Computed values

Formula & Space group & System & Functional & Remark & Result & measured \\
\hline
SrSn3O4 & P-62c & on the lattice of BaSn3O4 & GGA-PBEsol & - & calculated Eg (direct) 1.777 eV & - \\
Cs2ZnSn & Cmcm & - & SevenNet-l3i5 (machine-learned potential) & doubtful: it relaxed to a cell whose proportions differ from the given one's by over 8% & compression modulus 11 GPa & - \\
FeCuC5N6O & I4mm & -1.2% biaxial strain in the (001) plane & PBEsol+U & - & calculated E_gap 2.58 eV & - \\
orthorhombic Ti2GeSi2 & Immm & - & r²SCAN & - & electronic DOS in a window of about ±0.2 eV centered on the Fermi energy 0.296 states/eV per atom; orientationally averaged unscreened plasma frequency 2.613 eV; direction-averaged resistivity scaling figure of merit (ρ0λ) 29.85 10⁻¹⁶ Ω m² & - \\
monoclinic Pd2Cl5F3 & Cm & -2.4% biaxial strain in the (001) plane & r²SCAN & without LO-TO splitting & ω_max(Γ) 626 cm⁻¹ & - \\
trigonal Pb2SnSSe2 & P-3m1 & -1% biaxial strain in the (10-10) plane & HISS & - & calculated E_gap 0.31 eV & - \\
monoclinic Mg2HgSeTe2 & Cm & on the lattice of Cd2HgSeTe2 & MACE-MPA-0 (machine-learned potential) & without LO-TO splitting & ω_max(Γ) 240 cm⁻¹ & - \\
rhombohedral Na2MgC2O6 & R-3m & - & HSE & - & mass density 2.682 g/cc; average distance from each atom to its closest neighbor 1.594 Å; unit cell dimension a 4.992 Å; lattice parameter c 16.38 Å; ⟨dNN⟩ (Na site, 16-fold coordination) 2.843 Å & Na2MgC2O6 (eitelite, R-3): density 2.74 g/cm³ (X-ray density) \\
AlC2 & P6/mmm & on the lattice of AlB2 & r²SCAN & - & electronic DOS in a window of about ±0.2 eV centered on the Fermi energy 0.378 states/eV per atom; average Fermi velocity 9.476 10⁵ m/s & - \\
orthorhombic PtNiCu2 & Pmm2 & - & r²SCAN & - & unit cell dimension a 2.662 Å; lattice parameter b 3.569 Å; lattice parameter c 5.198 Å; mass density 12.81 g/cc; average distance from each atom to its closest neighbor 2.529 Å; mean nearest-neighbour (NN) distance of platinum for a coordination number of 12 2.612 Å & - \\
BeZn3TeS3 & R3m & - & PBEsol+D3(BJ) & - & directional harmonic mean hole mass ⟨1/mh*⟩⁻¹ 0.371 m0 & - \\
monoclinic Sb3GaS4Te2 & Cm & on the lattice of In3GaS4Te2 & GGA-PBEsol & without LO-TO splitting & ω_max(Γ) 352 cm⁻¹ & - \\